Computed values

Formula	System	Theory	Remark	Energy to press the molecule through the layer, relative to the gas [eV]
MoBr4 adsorbed on Si-terminated tetragonal MoSi2(112) precovered with 6.5 Br per nm²	1.24 nm² cell	RPBE//rev-vdW-DF2	the layer has a lower arrangement that the search missed; a rough estimate, and no saddle; the path's top lies elsewhere	4.33
TiBr4 adsorbed on Al-terminated γ-TiAl(110) precovered with 3.7 CH3CH(CH2)CH3 per nm²	1.37 nm² cell	RPBE//rev-vdW-DF2	may include a further rebuilding of the surface; a rough estimate, and no saddle	3.32
AlI3 adsorbed on Al-terminated θ-CuAl2(001) precovered with 8.2 Cl per nm²	1.46 nm² cell	optB88-vdW//rev-vdW-DF2	a rough estimate, and no saddle	0.02